Calculated properties

PbPd2O3 (space group Cmmm), external pressure of 4 GPa by PBEsol => cell volume per atom 13.8 A^3/atom